Calculated properties

Within DFT-r2SCAN, NbSeTe (#186) is found to have a DOS near E<sub>F</sub> (about ±0.2 eV) of 0.978 states/eV per atom. Within revTPSS, Sb2S2Te (I4/mmm) (at 2 GPa) (remark: doubtful) is found to have a DOS near E<sub>F</sub> (about ±0.2 eV) of 0.120 states/eV per atom. TaMoSe4 (P2/m) (at 1 GPa) was studied in LDA (VWN), where its DOS near E<sub>F</sub> (about ±0.2 eV) equals 0.534 states/eV per atom. Within DFT-PBE, rock salt cadmium selenide (remark: doubtful) is found to have a DOS near E<sub>F</sub> (about ±0.2 eV) of 0.183 states/eV per atom. Within DFT-PBEsol, Mg<sub>3</sub>Ag<sub>4</sub>In (#166) (+1% (0001) biaxial strain, out-of-plane dimension fixed) is found to have a DOS near E<sub>F</sub> (about ±0.2 eV) of 0.253 states/eV per atom, an elastic strain energy of 2.089 meV/atom and an average in-plane normal stress (+ tensile, − compressive) of 1.831 GPa. Within rev-vdW-DF2, CdSn<sub>3</sub>S<sub>4</sub> (#99) (pressure: 6 GPa) is found to have a DOS near E<sub>F</sub> (about ±0.2 eV) of 0.248 states/eV per atom. MoReS<sub>4</sub> (#187) (pressure: 2 GPa) was studied in DFT-PBE, where its DOS near E<sub>F</sub> (about ±0.2 eV) equals 0.556 states/eV per atom and its largest local spin magnetic moment μ<sub>spin</sub> equals 0.000 μB. Si<sub>2</sub>GeSn (#156) (under biaxial strain of -4.5% in the (0001) plane) was studied in DFT (LDA), where its DOS near E<sub>F</sub> (about ±0.2 eV) equals 0.256 states/eV per atom, its elastic strain energy equals 40.83 meV/atom and its average in-plane normal stress (+ tensile, − compressive) equals -6.542 GPa. Within r²SCAN+rVV10, InHgB<sub>2</sub>C<sub>2</sub> (#164) (in the LiHgB<sub>2</sub>C<sub>2</sub> lattice) is found to have a DOS near E<sub>F</sub> (about ±0.2 eV) of 0.234 states/eV per atom. NiIrCl<sub>6</sub> (#5) (-4.5% uniaxial deformation along [100]) was studied in DFT (LDA), where its DOS near E<sub>F</sub> (about ±0.2 eV) equals 0.536 states/eV per atom, its electron spin polarization in an energy window around E<sub>F</sub> equals 93.27 %, its largest local spin magnetic moment μ<sub>spin</sub> equals 0.757 μB, its elastic strain energy equals 9.246 meV/atom and its uniaxial stress (tension positive) equals -3.461 GPa. TaNb<sub>3</sub>P<sub>4</sub> (#25) was studied in PBEsol+SOC (remark: doubtful: the k-mesh, or the interpolation on it, may be too coarse), where its DOS near E<sub>F</sub> (about ±0.2 eV) equals 0.120 states/eV per atom. W<sub>2</sub>MoC<sub>2</sub>Si (#38) (+4.5% [001]/[010] shear strain) was studied in vdW-DF-cx, where its DOS near E<sub>F</sub> (about ±0.2 eV) equals 0.431 states/eV per atom. Within DFT-PBE, Ti<sub>3</sub>Ga (#139) is found to have a DOS near E<sub>F</sub> (about ±0.2 eV) of 0.914 states/eV per atom and a mean carrier speed at the Fermi energy of 2.517 10⁵ m/s. copper indium telluride (#123) was studied in DFT-PBE, where its DOS near E<sub>F</sub> (about ±0.2 eV) equals 0.518 states/eV per atom, its mean carrier speed at the Fermi energy equals 6.745 10⁵ m/s, its G<sub>Hill</sub> equals 25.68 GPa, its Young's modulus (Voigt–Reuss–Hill average) equals 66.38 GPa and its E − E(P3m1) equals 190.7 meV/atom. Measurements on CuInTe2 (chalcopyrite, I-42d) find a Young's modulus of 64 GPa (ultrasound). Au4SnSb (R3) (at 6 GPa) was studied in DFT-PBE, where its DOS near E<sub>F</sub> (about ±0.2 eV) equals 0.358 states/eV per atom. SrBaPb2S6 (I-42m) (at 1 GPa) was studied in DFT-r2SCAN (remark: doubtful), where its DOS near E<sub>F</sub> (about ±0.2 eV) equals 0.051 states/eV per atom. Within DFT-PBEsol, Sn<sub>2</sub>GePb (#25) is found to have a DOS near E<sub>F</sub> (about ±0.2 eV) of 0.140 states/eV per atom. Within rev-vdW-DF2, cadmium (#139) is found to have a DOS near E<sub>F</sub> (about ±0.2 eV) of 0.312 states/eV per atom and a mean carrier speed at the Fermi energy of 14.04 10⁵ m/s. Within LDA (VWN), Al<sub>2</sub>AsSb (#115) is found to have a DOS near E<sub>F</sub> (about ±0.2 eV) of 0.377 states/eV per atom. Ta<sub>2</sub>VCN<sub>2</sub> (#6) was studied in DFT-r2SCAN, where its DOS near E<sub>F</sub> (about ±0.2 eV) equals 0.265 states/eV per atom. Within DFT-r2SCAN, ThCr2Si2-type BaCo2As2 (I4/mmm) is found to have a DOS near E<sub>F</sub> (about ±0.2 eV) of 0.543 states/eV per atom, an electron spin polarization in an energy window around E<sub>F</sub> of 30.72 % and a largest local spin magnetic moment μ<sub>spin</sub> of 0.653 μB. Within DFT-r2SCAN, AgCu<sub>4</sub>Al<sub>5</sub> (#12) (+1.2% uniaxial deformation along [010]) is found to have a DOS near E<sub>F</sub> (about ±0.2 eV) of 0.198 states/eV per atom, an elastic strain energy of 0.957 meV/atom and a uniaxial stress (tension positive) of 1.969 GPa. Within DFT-PBE, Mn3PdFe3 (R3) (remark: doubtful) is found to have a DOS near E<sub>F</sub> (about ±0.2 eV) of 1.384 states/eV per atom. Ti<sub>2</sub>HfTa<sub>2</sub>Si<sub>5</sub> (#160) was studied in r²SCAN+D3(BJ)-ATM, where its DOS near E<sub>F</sub> (about ±0.2 eV) equals 0.507 states/eV per atom. Within RPBE, Nb<sub>2</sub>RuFe (#123) is found to have a DOS near E<sub>F</sub> (about ±0.2 eV) of 0.805 states/eV per atom, a mean carrier speed at the Fermi energy of 3.297 10⁵ m/s, an electron spin polarization in an energy window around E<sub>F</sub> of 31.51 % and a largest local spin magnetic moment μ<sub>spin</sub> of 1.647 μB. Within DFT-r2SCAN, VMoN<sub>2</sub> (#166) (in the TaMoN<sub>2</sub> lattice) (remark: doubtful) is found to have a DOS near E<sub>F</sub> (about ±0.2 eV) of 0.841 states/eV per atom, a mean carrier speed at the Fermi energy of 2.323 10⁵ m/s, an electron spin polarization in an energy window around E<sub>F</sub> of 29.42 % and a largest local spin magnetic moment μ<sub>spin</sub> of 1.635 μB. Within DFT-PBEsol, BaSrCoO<sub>3</sub> (#44) (pressure: 3 GPa) is found to have a DOS near E<sub>F</sub> (about ±0.2 eV) of 0.709 states/eV per atom, an electron spin polarization in an energy window around E<sub>F</sub> of -78.92 % and a largest local spin magnetic moment μ<sub>spin</sub> of 1.086 μB. LiPt<sub>6</sub>Pd (#123) (-1% uniaxial deformation along [001]) was studied in rSCAN, where its DOS near E<sub>F</sub> (about ±0.2 eV) equals 0.988 states/eV per atom. Cr6SiAs (Pm-3) was studied in revPBE (remark: doubtful), where its DOS near E<sub>F</sub> (about ±0.2 eV) equals 0.733 states/eV per atom. A 2D slab of HfWSe<sub>2</sub>Te<sub>2</sub> was studied in DFT-PBEsol, where its DOS near E<sub>F</sub> (about ±0.2 eV) equals 0.589 states/eV per atom. Within PW91, TiWSi<sub>4</sub> (#38) is found to have a DOS near E<sub>F</sub> (about ±0.2 eV) of 0.557 states/eV per atom. RuCoNi<sub>2</sub>B<sub>4</sub> (#6) was studied in DFT-PBEsol, where its DOS near E<sub>F</sub> (about ±0.2 eV) equals 0.403 states/eV per atom.